HfPdAgAl (No. 216) was studied in MS-PBEl, where its energy of formation equals -0.56 eV/atom.
Cd2ZnSe2Te (No. 119) was studied in PET-OMat-S (machine-learned potential), where its energy of formation equals -0.57 eV/atom.
ZrTi2O6 (No. 8) was studied in DFT (LDA) (remark: doubtful: it includes the strain energy of another functional's geometry), where its energy of formation equals -3.50 eV/atom.
KBiTi2O6 (Pmm2) was studied in vdW-DF (remark: doubtful: it includes the strain energy of another functional's geometry), where its energy of formation equals -2.73 eV/atom.
Within DFT-HSE06, Ag2ZnSiTe4 (No. 121) is found to have an energy of formation of -0.26 eV/atom.
Within LAK, TiV2C (No. 63) (remark: doubtful: it includes the strain energy of another functional's geometry) is found to have an energy of formation of -0.41 eV/atom.
Within SCAN, TaAg2In (No. 216) is found to have an energy of formation of 0.45 eV/atom.
MgGe2Zn4O7 (No. 160) was studied in DFT-PBEsol, where its energy of formation equals -1.37 eV/atom.